DFT results

ωB97M-V//ωB97X-D3(BJ) gives gaseous SnCl2(NH3) (name: amminedichlorotin) a proportion of Sn 5p character in the extra electron's orbital at the fragmented anion geometry of 88 %, a proportion of Cl 3p character in the extra electron's orbital at the fragmented anion geometry of 9 % and a ⟨r²⟩^(1/2) of the extra electron's orbital in the dissociated anion of 2.1 Å.